amorphous SiO2 film surface with an areal OH density of 4.1/nm², tricarbonyl(trimethylenemethane)ruthenium adsorbed on a full inhibitor layer of butyltrihydroxysilane (bound by Si(nBu)(OH)3 + H* → SiC4H11O2* + H2O; 2.8 per nm²), 1.45 nm² cell, gas at 10 Pa by transition-state theory on rev-vdW-DF2//r²SCAN+rVV10 (remark: not checked against measurements; one patch of a glass that a learned potential made; the slab has a lower form; with estimated vibrations) → log10 of the equilibrium fractional coverage by the intact molecule, ignoring reactions (250 °C) -8.8